Formula; Space group; Case; Functional; Result; experiment
A15 V3As; Pm-3n; -; HSE06; calculated energy gap 0.0 eV; band gap = 0 eV (A15, a metal, no gap)
In2GaSeS3; P3m1; Sb substituting for In (6-fold site), 1 in 8; LDA; mean density of states in a window of roughly ±0.4 eV centred on E_F 0.392 states/eV per atom; -
N4 Nb3 Ta1; C2; -; SevenNet-0 (machine-learned potential); "Hill shear modulus 145.8 GPa; modulus of elasticity (Hill average) 379.4 GPa; highest phonon frequency at q = 0 for the cell used in the calculation 544.3 cm^-1; enthalpy of mixing ΔH_mix from the I41md end members NbN and TaN -5.208 meV atom⁻¹; Poisson's ratio ν_H in the Hill approximation 0.301; longitudinal sound velocity v_l (polycrystalline) 7.275 km s⁻¹"; -
As1 Ga1; I-4m2; Ge incorporated on the As sublattice, under +1% of biaxial strain in the (001) plane, 6.25% Ge; PBE; "lattice parameter a 4.119 angstrom; c lattice constant 5.717 angstrom; mean dopant–neighbour distance over the 4 closest atoms 2.468 angstrom; atomic volume change ΔΩ/Ω_0 -0.026 %"; -
Al4 Mg1 O8 Zn1; F-43m; -; PBEsol; mean atomic volume 10 Å³ per atom; -
Al1 C1 Ta1 Ti1; P63mc; (11-20)-oriented surface, 7.7 Å film; r2SCAN; mean density of states in a window of roughly ±0.2 eV centred on E_F 0.555 states/eV per atom; -
2H beta-GaSe; -; ultrathin sheet, 4 layers; PBE0@PBE; ionisation energy 5.9 eV; GaSe (phase not stated): ionisation energy = 5.4 eV
InTeI; P21/c; sheet, 1 layer; r2SCAN+D3(BJ); m_e* 0.74 mₑ; -
Ca1 F8 Mg1 Sr2; I4/mmm; -; PBE; mean atomic volume 14 Å³ per atom; -
Pb1 S2 Zn1; P63mc; neutral antisite Pb on the S sublattice (4-fold site), 32-atom cell, from the pure elements; LDA; formation enthalpy 2.9 eV; -
Nb1 O8 Ta1 Ti2; Immm; -; PBE; total magnetic moment per atom 0.1 μB/atom; -
B1 Co1 Fe1; Pbcm; (010)-oriented surface, 10.1 Å film; PBE; vacuum work function 3.9 eV; -